trigonal CsRbTeSe (P3m1)
functional: r2SCAN+rVV10
volume: 44.7 Å³ per atom

cubic UCo4Sn (F-43m)
functional: DFT (r2SCAN)
volume: 14.6 Å³ per atom

monoclinic K2Sn3I8 (C2/m)
functional: r2SCAN+rVV10
volume: 44.8 Å³ per atom

tetragonal La2PtGa7 (P-4m2)
functional: DFT (r2SCAN)
volume: 20.0 Å³ per atom

rhombohedral Mg3CrTa3N8 (R-3m)
functional: DFT (r2SCAN)
volume: 10.8 Å³ per atom

triclinic C13H16Br2Zr (P-1)
functional: r2SCAN+rVV10
volume: 10.7 Å³ per atom

monoclinic Rb2LaNpTe4 (P2/m)
functional: r2SCAN+rVV10
volume: 39.6 Å³ per atom

monoclinic Tl2InNpBr8 (P2/m)
functional: r2SCAN+U
volume: 37.4 Å³ per atom

orthorhombic La2Ir5Ge4 (Fmmm)
functional: DFT (r2SCAN)
volume: 18.9 Å³ per atom

hexagonal NaNbTe2 (P63/mmc)
functional: r2SCAN+rVV10
volume: 25.1 Å³ per atom

IrCuAu (P4/nmm)
functional: DFT (r2SCAN)
volume: 14.5 Å³ per atom

Tl2Cu2ZrSe4 (C2/m)
functional: DFT (r2SCAN)
volume: 23.6 Å³ per atom

triclinic AcPuO4(OH)2 (P-1)
functional: r2SCAN+U
volume: 12.7 Å³ per atom

hexagonal CrMnP (P-62m)
functional: DFT (r2SCAN)
volume: 13.6 Å³ per atom

monoclinic Rb2BiNpTe4 (P2/m)
functional: r2SCAN+rVV10
volume: 38.6 Å³ per atom

Ce3Pt3In2Sn (Amm2)
functional: DFT (r2SCAN)
volume: 23.1 Å³ per atom